rorisite (CaFCl) in P4/nmm, no. 129, -1.5% (001) biaxial strain; DFT-PBEsol; energy relative to the unstrained structure: 2.188 meV atom⁻¹; average in-plane normal stress (+ tensile, − compressive): -1.288 GPa
2H-SiC in P63mc, +3% biaxial strain in the (10-10) plane; PET-OMAD-S (machine-learned potential); energy relative to the unstrained structure: 29.24 meV atom⁻¹; average in-plane normal stress (+ tensile, − compressive): 14.40 GPa
rhombohedral sodium indium selenide NaInSe2 in R-3m, no. 166, +3.6% equibiaxial strain in (0001), other strain components zero; DFT-PBE; energy relative to the unstrained structure: 19.85 meV atom⁻¹; average in-plane normal stress (+ tensile, − compressive): 3.212 GPa
tetragonal Ga3NP2 in I-4m2, no. 119, +1.5% (001) biaxial strain; DFT-PBEsol; energy relative to the unstrained structure: 3.160 meV atom⁻¹
BeTe in F-43m, +1% uniaxial strain along [111], other dimensions held; GFN1-xTB (tight binding); energy relative to the unstrained structure: 1.254 meV atom⁻¹; uniaxial stress σ (positive in tension): 1.846 GPa
rock-salt PbSe, under uniaxial strain of -3% in the [001] direction, other dimensions fixed; DFT-PBEsol; energy relative to the unstrained structure: 12.70 meV atom⁻¹; uniaxial stress σ (positive in tension): -5.006 GPa
AlB2-type ZrB2, +1.6% strain applied along the [11-20] axis; PET-MAD-S 1.6 (machine-learned potential); energy relative to the unstrained structure: 3.122 meV atom⁻¹; uniaxial stress σ (positive in tension): 6.052 GPa
dhcp Ag, -4.5% equibiaxial strain in (0001), other strain components zero; PET-OMat-S (machine-learned potential); energy relative to the unstrained structure: 55.21 meV atom⁻¹; average in-plane normal stress (+ tensile, − compressive): -12.70 GPa
trigonal ordered In0.5Al0.5P in P3m1, no. 156, +0.8% (0001) biaxial strain; MACE-MPA-0 (machine-learned potential); energy relative to the unstrained structure: 1.602 meV atom⁻¹; average in-plane normal stress (+ tensile, − compressive): 1.346 GPa
trigonal AlBPSb in P3m1, no. 156, +2.4% strain applied along the [0001] axis; MACE-MPA-0 (machine-learned potential); energy relative to the unstrained structure: 5.242 meV atom⁻¹; uniaxial stress σ (positive in tension): 3.458 GPa
layered LiCoO2 in R-3m, -0.75% biaxial strain in the (0001) plane; RPBE; energy relative to the unstrained structure: 0.996 meV atom⁻¹; average in-plane normal stress (+ tensile, − compressive): -2.980 GPa
trigonal SrGaSiH in P3m1, no. 156, +1% (0001) biaxial strain; PET-MAD-S 1.6 (machine-learned potential); energy relative to the unstrained structure: 1.656 meV atom⁻¹; average in-plane normal stress (+ tensile, − compressive): 1.390 GPa
MgHgS2 in P-4m2, +2% biaxial strain in the (001) plane, other dimensions held; DFT-PBEsol; energy relative to the unstrained structure: 7.140 meV atom⁻¹; average in-plane normal stress (+ tensile, − compressive): 2.361 GPa
tetragonal ordered Sn0.5Ge0.5O2 in I-4m2, no. 119, -1.5% (100) biaxial strain; PET-OMAD-S+D3(BJ) (machine-learned potential); energy relative to the unstrained structure: 5.506 meV atom⁻¹; average in-plane normal stress (+ tensile, − compressive): -5.112 GPa
cubic ZrC, +1.12% shear deformation between [110] and [001]; CHGNet 0.3.0 (machine-learned potential); energy relative to the unstrained structure: 0.588 meV atom⁻¹; shear stress σs: 1.200 GPa
trigonal GeSSe in P3m1, no. 156, under uniaxial strain of -1.5% in the [0001] direction, other dimensions fixed; PBEsol+D3; energy relative to the unstrained structure: 0.835 meV atom⁻¹; uniaxial stress σ (positive in tension): -0.582 GPa
cubic Au in Fm-3m, no. 225, -2% (001) biaxial strain; PET-OMat-S (machine-learned potential); energy relative to the unstrained structure: 0.709 meV atom⁻¹; average in-plane normal stress (+ tensile, − compressive): -0.337 GPa
graphite (C) in P63/mmc, +2.4% biaxial strain in the (0001) plane; r2SCAN+rVV10; energy relative to the unstrained structure: 37.61 meV atom⁻¹; average in-plane normal stress (+ tensile, − compressive): 27.46 GPa
β1-Cu3Al, +2.4% (001) biaxial strain; PET-OMat-S (machine-learned potential); energy relative to the unstrained structure: 2.314 meV atom⁻¹; average in-plane normal stress (+ tensile, − compressive): 1.467 GPa
rock-salt CdO, +2.4% strain applied along the [111] axis; DFT-r2SCAN; energy relative to the unstrained structure: 3.353 meV atom⁻¹; uniaxial stress σ (positive in tension): 3.512 GPa
rutile GeO2 in P4_2/mnm, no. 136, +1.5% (001) biaxial strain; MACE-MPA-0 (machine-learned potential); energy relative to the unstrained structure: 4.096 meV atom⁻¹; average in-plane normal stress (+ tensile, − compressive): 4.297 GPa
fluorite-type SrCl2 in Fm-3m, no. 225, under uniaxial strain of -4.5% in the [111] direction, other dimensions fixed; DFT-PBE; energy relative to the unstrained structure: 8.956 meV atom⁻¹; uniaxial stress σ (positive in tension): -2.311 GPa
stishovite (SiO2) in P42/mnm, -1% uniaxial strain along [110]; BKS (force field); energy relative to the unstrained structure: 1.537 meV atom⁻¹; uniaxial stress σ (positive in tension): -6.553 GPa
rhombohedral ordered ZnS0.5Te0.5 in R3m, no. 160, +2.25% equibiaxial strain in (0001), other strain components zero; Stillinger-Weber (force field); energy relative to the unstrained structure: 17.54 meV atom⁻¹; average in-plane normal stress (+ tensile, − compressive): 4.706 GPa